Computed values

ScRhIrSn in I4̄m2
functional: DFT (r2SCAN)
Sc 3d projected DOS at the Fermi level (states/eV per Sc atom): 0.22
Rh 4d projected DOS at the Fermi level (states/eV per Rh atom): 0.23
Ir 5d projected DOS at the Fermi level (states/eV per Ir atom): 0.19
Sn 5s projected DOS at the Fermi level (states/eV per Sn atom): 0.021
Sn 5p projected DOS at the Fermi level (states/eV per Sn atom): 0.17

AgSbOS in P2₁
functional: DFT (r2SCAN)
mean Bader charge on silver atoms: 0.36 e
mean Bader charge on antimony atoms: 1.73 e
mean Bader charge on oxygen atoms: -1.27 e
mean Bader charge on sulfur atoms: -0.82 e

Pd₉Pt₂Zn in P4/mmm
functional: DFT (r2SCAN)
E_form: -0.13 eV per atom

NbVS₄ in Pm
functional: r2SCAN with spin–orbit coupling
V orbital moment for magnetization along [1 0 −0.02]: -0.007 μ_B
μ_orb of V (spins ∥ b): -0.005 μ_B